{"formula": "SrCd₂PAs", "sg": "No. 99", "case": "Ag_Cd, doped with 12.5% silver", "xc": "DFT (PBEsol)", "lattice constant a [Å]": 4.329, "lattice constant c [Å]": 7.115, "average distance from the dopant site to its 8 nearest neighbors [Å]": 2.840, "ΔV/V (per-atom volumes) [%]": -1.386}
{"formula": "Ga₂NP", "sg": "No. 115", "case": "S_N, sublattice concentration 1/8", "xc": "MACE-MPA-0 (machine-learned potential)", "energy of substitution [eV]": -1.32}
{"formula": "Al₅PAs₄", "sg": "No. 160", "case": "V_Al⁰ (site 5 of 5), 30 atoms/cell", "xc": "DFT (PBEsol)", "remark": "doubtful: the moment doesn't fit the electron count, so bands are partly filled on this k-mesh", "calculated largest energy gap near the Fermi level [eV]": 0.865, "calculated gap between the highest occupied and lowest unoccupied levels [eV]": 0.000}
{"formula": "titanium sulfide TiS₂", "sg": "No. 164", "case": "two-dimensional crystal, 4-layer stack", "xc": "PBE+D3(BJ)", "avg. NN distance rNN [Å]": 2.412, "vertical distance between the top and bottom atoms [Å]": 19.59, "average interlayer spacing [Å]": 5.571}
{"formula": "SrCaNbTiO₆", "sg": "No. 47", "xc": "DFT (PBE)", "remark": "doubtful: the cell and its end members may not have kept one structure", "ΔE_mix vs. P4/mmm Sr₂NbTiO₆ and P4/mmm Ca₂NbTiO₆ [meV per atom]": 1.368}
{"formula": "hafnium titanium nitride HfTi₇N₄", "sg": "No. 38", "case": "P_N (site 1 of 3), sublattice concentration 1/8", "xc": "PET-OMat-S (machine-learned potential)", "energy of substitution [eV]": 2.49}
{"formula": "copper indium aluminum oxide Cu₃In₂AlO₆", "sg": "No. 12", "case": "(010)-oriented surface, d_slab = 14.4 Å", "xc": "DFT-LDA", "ionisation energy [eV]": 4.60}
{"formula": "NbWGeSi₃", "sg": "No. 38", "xc": "DFT (PBE)", "density of states N(E) averaged over approximately EF ± 0.4 eV [states/eV per atom]": 0.273}
{"formula": "ZrPtS₂Se₂", "sg": "No. 156", "case": "As_S (next to 3 Zr), sublattice concentration 1/8", "xc": "rev-vdW-DF2", "density of states N(E) averaged over approximately EF ± 0.4 eV [states/eV per atom]": 0.194}
{"formula": "tungsten molybdenum oxide WMoO₆", "sg": "No. 26", "xc": "HSE06@PBE", "calculated smallest valence-to-conduction band gap at the same k-point [eV]": 3.976}
{"formula": "TaVO5", "sg": "P21/m", "case": "(010) surface, 5.6 Å film", "xc": "r2SCAN meta-GGA", "electron affinity (EA) [eV]": 4.88}
{"formula": "4H-GaSe", "case": "two-dimensional crystal, 2-layer stack", "xc": "PBE+D4", "electron affinity (EA) [eV]": 4.07, "experiment": "GaSe (phase not stated): electron affinity = 3.35 eV"}
{"formula": "diamond cubic Si(001) surface", "case": "12.3-Å-thick slab passivated with hydrogen", "xc": "DFT-LDA", "electron affinity (EA) [eV]": 4.10}
{"formula": "CuZnAl4", "sg": "I422", "case": "(100) surface, 9.1 Å film", "xc": "PBE+D3(BJ)", "remark": "doubtful: it includes the strain energy of another functional's geometry", "surface formation energy [J/m^2]": 1.46}
{"formula": "ZrSnS₂Se₂", "sg": "No. 6", "case": "As_Se (next to 2 Sn and 1 Zr), sublattice concentration 1/8", "xc": "DFT (PBE)", "remark": "doubtful: it includes the strain energy of another functional's geometry", "energy of substitution [eV]": 1.45}
{"formula": "Al₂CS(112̄0) surface", "sg": "No. 160", "case": "d_slab = 3.5 Å", "xc": "r2SCAN meta-GGA", "ionisation energy [eV]": 4.99}
{"formula": "tetragonal YC₂", "case": "Zr_Y, sublattice concentration 1/8", "xc": "r2SCAN meta-GGA", "energy of substitution [eV]": 0.89}
{"formula": "BaAl₂B₂O₇", "sg": "No. 155", "xc": "DFT (PBE)", "mean atomic volume [A^3/atom]": 15.2}
{"formula": "HfZr₂CN₂", "sg": "No. 156", "case": "Pb_Zr (next to 6 N), sublattice concentration 1/8", "xc": "DFT (PBEsol)", "energy of substitution [eV]": 6.73}
{"formula": "zirconium titanium niobium nitride ZrTiNbN₃", "sg": "No. 44", "case": "(010)-oriented surface, d_slab = 4.4 Å", "xc": "DFT (PBEsol)", "avg. NN distance rNN [Å]": 2.140, "film thickness measured between the outermost atomic centers [Å]": 2.523, "minimum nearest-neighbour distance [Å]": 2.129}
{"formula": "HfSTe", "sg": "No. 156", "case": "V_S⁰, 27 atoms/cell", "xc": "PBE+D3(BJ)", "average outward movement of the atoms coordinating the defect site [Å]": 0.293, "largest displacement magnitude among host-lattice atoms [Å]": 0.293}
{"formula": "wurtzite BN(112̄0) surface", "case": "d_slab = 12.7 Å", "xc": "DFT (PBEsol)", "electron affinity (EA) [eV]": 2.79, "experiment": "BN (cubic, F-43m): electron affinity = -0.3 eV"}
{"formula": "zirconium tungsten carbide Zr₄WC₅", "sg": "No. 166", "case": "V_C⁰ (site 2 of 3), vs. pure elements, 30 atoms/cell", "xc": "r2SCAN meta-GGA", "E_form [eV]": 1.36}
{"formula": "titanium iridium oxide TiIrO₄", "sg": "No. 65", "case": "(010)-oriented surface, d_slab = 13.1 Å", "xc": "DFT (PBE)", "work function Φ [eV]": 5.92}